Simulation summary

[r²SCAN+rVV10] A15 Cr₃Ir: spin moment per Cr atom = 1.96 μB